Computed values

a-CaMgSi2O6, reaction Ca-O + H2O → Ca-OH + H-O of one molecule with one Ca-O bond, at one 2.36 Å bond picked as typical, with the attacked Ca bonded to 6 O, and the leaving O to 1 Si, 1 Mg and 1 Ca at angles of 104° and 129° to the bond, with the molecule beside it, before it reacts by r2SCAN+rVV10 (remark: a learned potential made the glass; other bonds change too) -> d(Ca–O) between the attacked and leaving atoms 2.36 angstrom, interatomic distance from the attacked Ca center to the O of the reacting molecule 2.68 angstrom, interatomic distance between the reacting molecule's O and the migrating H 0.97 angstrom, interatomic distance between the departing O and the migrating H 3.87 angstrom